First-principles data

Formula	Symmetry	Case	Theory	Result
rhombohedral ordered InP0.5Sb0.5	No. 160	-0.8% (11-20) biaxial strain	PBEsol	lattice constant a 4.359 Å; lattice constant c 21.41 Å; density 5.369 g/cm³; mean distance to the nearest neighbour 2.608 Å; shortest distance from P to its first shell of neighbours 2.534 Å; longest distance from P to its first shell of neighbours 2.631 Å
hexagonal LiMg7	No. 187	+1% (0001) biaxial strain	PBEsol	lattice constant a 6.405 Å; lattice constant c 5.041 Å; density 1.642 g/cm³; mean distance to the nearest neighbour 3.120 Å; shortest distance from Li to its first shell of neighbours 3.111 Å; longest distance from Li to its first shell of neighbours 3.202 Å
orthorhombic Hf2ZrTiO8	No. 25	3 GPa	r²SCAN	lattice constant a 3.515 Å; lattice constant b 7.043 Å; lattice constant c 5.158 Å; density 8.116 g/cm³; mean distance to the nearest neighbour 1.991 Å; shortest distance from Ti to its first shell of neighbours 1.922 Å
Hf3Nb3CrN7	Cm	-1.5% biaxial strain in the (010) plane	LDA	lattice constant a 10.08 Å; lattice constant b 3.150 Å; lattice constant c 9.117 Å; density 11.10 g/cm³; mean distance to the nearest neighbour 2.093 Å; shortest distance from Cr to its first shell of neighbours 1.972 Å